r²SCAN+rVV10 gives monoclinic InGa3N4(010) [wurtzite (11-20)] covered by cubic TiIr3(100) (remark: this method failed a lab check: work of separation) a W_sep of 3.68 J/m^2. r²SCAN+rVV10 with HSE06 band edges predicts that cubic AlAs(110) on tetragonal Ba3In2O6(001) has a valence band offset ΔEv (positive if lower in Ba3In2O6) of 1.42 eV and a conduction band offset ΔEc (positive if lower in Ba3In2O6) of 1.28 eV. DFT-r2SCAN gives Sb-for-Si substitution at the abrupt interface of SiO2 with (110)-oriented Si (1.59 × 10¹⁴ atoms per square centimeter) (remark: a nearly equal site gives another shift; includes band bending; an idealized interface; this method failed its lab check) an electron potential energy step due to the dopant, SiO2 side minus Si side of -0.64 eV. r²SCAN with HSE06 band edges predicts that the Si(001)–HfNi2Si2 interface (remark: this method failed its lab check) has a Schottky barrier to the conduction band of 0.53 eV and a Schottky barrier to the valence band of 0.59 eV. r²SCAN+rVV10 with HSE06 band edges gives hexagonal InN(11-20) on cubic CoCr2O4(100) a valence band offset ΔEv (positive if lower in CoCr2O4) of 0.13 eV and a conduction band offset ΔEc (positive if lower in CoCr2O4) of -3.04 eV. r²SCAN+rVV10 predicts that 1L WSe2 covered by tetragonal LaOF(100) (remark: this method missed its lab check) has an out-of-plane high-frequency dielectric constant of the film of 3.55. r²SCAN+rVV10 predicts that the rhombohedral trifluoride-structured AlF3(11−20)/Ag(111) interface has an interface spacing of 2.70 angstrom. r²SCAN+rVV10 predicts that K(110) on BaO(001) (rock salt structure) has an interface spacing of 2.91 angstrom. r²SCAN+rVV10 predicts that P63mc Ru7B3(0001) on P-3m1 PtSe2(0001) has a W_sep of 2.18 J/m^2, a shortest nearest-neighbour distance across the interface of 2.42 angstrom and a ΔΦ (Ru7B3 relative to PtSe2) of -0.25 eV. r²SCAN+rVV10 with HSE06 band edges gives cubic GaAs(110) covered by rhombohedral PtCoO2(01-12) (remark: this method failed a lab check: a barrier's change between two metals on one substrate) a Schottky barrier to the conduction band of 0.65 eV and a Schottky barrier to the valence band of 0.65 eV. r²SCAN+rVV10 gives monoclinic CaGa4O7(100) covered by cubic Cr3Si(111) (remark: this method failed a lab check: work of separation) a W_sep of 2.75 J/m^2. r²SCAN with hybrid band edges gives 4H-SiC with an a-Zr0.7Nb0.3O2.15 overlayer (remark: a learned potential made the glass) a hole injection barrier of 1.996 eV. r²SCAN+rVV10 predicts that W(110) [Im-3m] covered by orthorhombic LaScO3(100) (remark: an idealized interface; this method failed its lab check) has an inverse interface capacitance 1/Ci (ions relaxed) of -0.4 m²/F and a relaxed-ion EOT penalty of -0.1 angstrom. r²SCAN+rVV10 predicts that orthorhombic Rb2P3(011) covered by tetragonal TaRu(101) has a shortest nearest-neighbour distance across the interface of 2.39 angstrom and an interface dipole of 2.45 eV. DFT-r2SCAN gives Pb3Ca on amorphous HfSiO4 (remark: a learned potential made the glass; this method failed a lab check: effective work function on HfO₂) a metal gate effective work function of 3.579 eV. r²SCAN with HSE06 band edges gives the 3C-SiC(110)–Zr2Ni interface (remark: this method failed its lab check) a Schottky barrier to the conduction band of 0.39 eV and a Schottky barrier to the valence band of 1.83 eV. r²SCAN+rVV10 gives cubic InSb(111)A covered by rhombohedral MgB9N(0001) a W_sep of 1.10 J/m^2, a shortest nearest-neighbour distance across the interface of 2.23 angstrom and an interface dipole of -0.09 eV. r²SCAN with HSE06 band edges gives a film of Cd3Nb on a-ZrO2 (remark: a learned potential made the glass; doubtful) a Schottky barrier to the valence band of 4.10 eV. r²SCAN+rVV10 gives AgMg(110) on LaGaO3(120) (orthorhombic perovskite structure) (remark: this method failed its lab check) a W_sep of 1.29 J/m^2, a work of adhesion (limited to the metal's work of cohesion) of 1.29 J/m^2 and a Young's contact angle of 80 °. r²SCAN+rVV10 predicts that the 2D heterostructure CdI2/Bi2Te2S has an interlayer binding energy of 11.06 meV/Å², an interlayer separation of 3.786 angstrom and an interface dipole of -0.065 eV. DFT-r2SCAN predicts that Ti3Ir on Ge(111) has an interfacial energy γ of 0.13 J/m^2. r²SCAN+rVV10 gives the fluorite-structured ThO2(110)/Cr(110) interface (remark: this method failed a lab check: a work of adhesion's change between two substrates) a W_sep of 1.59 J/m^2, a work of adhesion (limited to the metal's work of cohesion) of 1.59 J/m^2 and a Young's contact angle of 120 °. r²SCAN+rVV10 with HSE06 band edges gives P6/mmm TaB2(10-11) on Imma NiFe2O4(100) [spinel (110)] (remark: this method failed a lab check: a barrier's change between two metals on one substrate) a Schottky barrier to the conduction band of 1.06 eV and a Schottky barrier to the valence band of 1.45 eV. r²SCAN+rVV10 predicts that hexagonal InGaO3(10-12) covered by tetragonal MgGeP2(110) has a W_sep of 1.55 J/m^2, a shortest nearest-neighbour distance across the interface of 1.58 angstrom and an interface dipole of -0.62 eV.